Simulation summary

- ScTe5 in Cmcm: r²SCAN+rVV10 mass per unit volume 5.63 g/cc, energy above the lowest-energy combination of other phases 60 meV per atom, cohesive energy of the solid 3.33 eV per atom, electronic density of states at the Fermi level N(EF) 0.26 per eV per atom
- AcOF in F-43m, (111) surface: r²SCAN (remark: may be polar) E_surf 0.99 J m⁻²
- kesterite-type Ag2ZnGeS4: HSE06 theoretical direct band gap 2.15 eV, theoretical band gap with SOC 2.14 eV [experiment: Ag2ZnGeS4 (tetragonal, I-42m): band gap = 2.5 eV]
- lutetium arsenate (LuAsO4) in I4_1/a: HSE06 theoretical direct band gap 5.87 eV, theoretical band gap with SOC 5.85 eV
- calcium telluride (CaTe) in F-43m: r²SCAN+rVV10 maximum electromechanical coupling coefficient k_t² 3.6 %, d33,max 21.5 pC/N, maximum longitudinal piezoelectric stress coefficient 0.27 C/m², maximum effective transverse piezoelectric coefficient e31,f 0.31 C/m², maximum longitudinal piezoelectric voltage coefficient 347.9 mV m/N, maximum piezoelectric energy-harvesting FOM (e31,f)²/(ε_0ε_r) 1.8 GPa
- TlNi3O6 in C2/m: r²SCAN mass per unit volume 6.77 g/cc, cohesive energy of the solid 4.27 eV per atom
- Gd5Ru2O12 in C2/m: Boltzmann equation in r²SCAN coherence fraction κC/(κP + κC) at 300 K from r2SCAN BTE calculations 3.98 %, average frequency-normalised phonon broadening at 300 K at the r2SCAN level 1.3 %
- Ga2AlTe3 in C2/m: r²SCAN G 10 GPa, modulus of elasticity 24 GPa